At the optB86b-vdW on r²SCAN geometries level, a substitutional Li impurity at the Si site (Li_Si) in nickel disilicide (Fm-3m, No. 225) (remark: not checked against measurements; may not be converged with the cell's size) shows a solution energy (against bulk Li and bulk Si) of -0.91 eV.
According to RPBE on r²SCAN geometries, an Be atom dissolved interstitially in amorphous Ti37Al27C36 (largest interstitial voids as initial sites, relaxed, arithmetic mean over sites) (remark: not checked against measurements; a learned potential made the glass; the glass settled further at some sites) has a solution energy (against bulk Be) of 0.06 eV.
According to DFT (r2SCAN), a substitutional La impurity at the Al site (La_Al) in OsAl (Pm-3m, No. 221) (Δμi ≤ 0 and vacancy E_f ≥ 0 as the only bounds on the rich limits, no limits from other compounds) (remark: not checked against measurements) has a solution energy (Os-rich, La from bulk La) of 3.22 eV and a solution energy (Al-rich, La from bulk La) of 4.10 eV.
According to optB86b-vdW on r²SCAN geometries, a substitutional Ir impurity at the Zr site (Ir_Zr) in zirconium diboride (P6/mmm, No. 191) (remark: not checked against measurements; may not be converged with the cell's size) has a solution energy (against bulk Ir and bulk Zr) of 5.42 eV.
According to PBEsol on r²SCAN geometries, an extra Pb atom in organosilicate glass (SiCOH) with CH2 as a quarter of its bridges (charge 0, mean over cells' lowest sites) (remark: not checked against measurements; the glass is a bond-switching model) has a solution energy (against bulk Pb) of 2.22 eV and a solution energy (against a free Pb atom) of -1.13 eV.
At the DD-PBE0 on r²SCAN geometries level, an Mo atom dissolved interstitially in amorphous GeS2 (charge state q = +3, electron chemical potential at midgap, average over the cells' most stable sites) (remark: not checked against measurements; a learned potential made the glass; the guest binds to a flaw of the glass in some cells; this method may prefer other sites) shows a solution energy (against a free Mo atom) of -2.97 eV.
At the RPBE on r²SCAN geometries level, a substitutional Os impurity at the Si site (Os_Si) in iridium monosilicide (Pnma, No. 62) (remark: not checked against measurements) shows a solution energy (against bulk Os and bulk Si) of 3.59 eV.
According to DFT (r2SCAN), a substitutional Sb impurity at the B site (Sb_B) in niobium diboride (P6/mmm, No. 191) (remark: not checked against measurements; the ideal crystal is unstable in this method) has a solution energy (against bulk Sb and bulk B) of 9.59 eV.
According to optB86b-vdW on r²SCAN geometries, a substitutional In impurity at the Si site (In_Si) in tantalum disilicide (P6_222, No. 180) (Δμi ≤ 0 and vacancy E_f ≥ 0 as the only bounds on the rich limits, no limits from other compounds) (remark: not checked against measurements) has a solution energy (Ta-rich, In from bulk In) of 1.18 eV and a solution energy (Si-rich, In from bulk In) of 1.86 eV.
According to r²SCAN+rVV10, one H2O molecule in non-crystalline In2O3 (energetically preferred site in one glass model, centered 2.22 Å from the nearest atom of the unperturbed network, closest approach H–O at 1.37 Å) (remark: not checked against measurements; a learned potential made the glass; for the intact gas, which may also react with the glass) has a solution energy (from the free gas, negative if bound) of -1.14 eV and a zero-point correction to the solution energy of 0.06 eV.
According to DFT (r2SCAN), an extra Ga atom in amorphous TiSi (relaxed from the largest voids, mean over sites) (remark: not checked against measurements; a learned potential made the glass) has a solution energy (against bulk Ga) of 0.60 eV.
According to optB86b-vdW on r²SCAN geometries, a substitutional Bi impurity at the Nb site (Bi_Nb) in Nb4N3 (I4/mmm, No. 139) (most favorable crystallographically distinct site, rich conditions limited only by the pure elements or spontaneous vacancies, no other intermetallics or compounds included) (remark: not checked against measurements) has a solution energy (Nb-rich, Bi from bulk Bi) of 5.74 eV and a solution energy (N-rich, Bi from bulk Bi) of 3.73 eV.
At the DFT (r2SCAN) level, vacancy-trapped argon in titanium (P6_3/mmc, No. 194) (12-fold Ti-coordinated Ar, vacancy E_f included, Ar chemical potential set by Ar gas) (remark: not checked against measurements) shows a solution energy (without zero-point energy) of 5.89 eV and a solution energy (with zero-point energy) of 5.91 eV.
At the rev-vdW-DF2 on r²SCAN+rVV10 geometries level, one H2O molecule in Si30B8O72 model of borosilicate glass with four B for every 15 Si (energetically preferred site in one glass model, centered 2.54 Å from the nearest atom of the unperturbed network, closest approach H–O at 2.02 Å) (remark: not checked against measurements; the glass is a bond-switching model) shows a solution energy (from the free gas, negative if bound) of -0.51 eV.
At the RPBE on r²SCAN geometries level, a substitutional Rh impurity at the Ti site (Rh_Ti) in RuTi (Pm-3m, No. 221) (remark: not checked against measurements) shows a solution energy (against bulk Rh and bulk Ti) of 2.39 eV.
According to PBEsol on rescaled r²SCAN geometries, phosphorus trapped by the aluminum vacancy in Ru2Al3 (I4/mmm, No. 139) (most favorable of the nonequivalent Al sites, P surrounded by 5 Ru and 5 Al, counting the cost of creating the vacancy, P supplied by PH3 with H2 evolution, Al chemical potential from its elemental phase) (remark: not checked against measurements) has a solution energy (without zero-point energy) of -0.51 eV and a solution energy (with zero-point energy from r2SCAN) of -0.69 eV.
At the optB86b-vdW on r²SCAN geometries level, a substitutional Al impurity at the Ta site (Al_Ta) in tantalum nitride (P-62m, No. 189) (most stable of the symmetry-inequivalent sites) (remark: not checked against measurements; may not be converged with the cell's size) shows a solution energy (against bulk Al and bulk Ta) of 1.31 eV.
At the optB86b-vdW on r²SCAN geometries level, Zn on Nb's site in Nb2N (P-31m) (remark: not checked against measurements) shows a solution energy (against bulk Zn and bulk Nb) of 2.32 eV.
At the RPBE on r²SCAN geometries level, interstitial Li (Li_i) in zirconium disilicide (Cmcm, No. 63) (remark: not checked against measurements) shows a solution energy (against bulk Li) of 0.90 eV.
According to PBEsol on r²SCAN geometries, interstitial Na in IrO2 (P42/mnm) (remark: not checked against measurements) has a solution energy (against bulk Na) of 1.53 eV.
At the RPBE on r²SCAN geometries level, K on W's site in W2N (I41/amd) (remark: not checked against measurements; the host's order may not be its lowest) shows a solution energy (against bulk K and bulk W) of 3.08 eV.
According to PBEsol on r²SCAN geometries, V on Si's site in TiSi (Pnma) (rich limits set by the pure elements or spontaneous vacancies, ignoring other compounds) (remark: not checked against measurements) has a solution energy (Ti-rich, V from bulk V) of 1.01 eV and a solution energy (Si-rich, V from bulk V) of 2.72 eV.
According to DFT (r2SCAN), a substitutional Zn impurity at the W site (Zn_W) in tungsten carbide (P-6m2, No. 187) (Δμi ≤ 0 and vacancy E_f ≥ 0 as the only bounds on the rich limits, no limits from other compounds) (remark: not checked against measurements) has a solution energy (W-rich, Zn from bulk Zn) of 4.81 eV and a solution energy (C-rich, Zn from bulk Zn) of 4.35 eV.
According to r²SCAN+rVV10, one HF molecule in amorphous SiOₓ with x = 1.5 (modelled as Si44O66) (at one cell's lowest site, centred 2.51 Å from the nearest atom of the undisturbed glass, closest contact H to O 1.59 Å) (remark: not checked against measurements; the glass is a bond-switching model) has a solution energy (from the free gas, negative if bound) of -0.59 eV and a zero-point correction to the solution energy of 0.08 eV.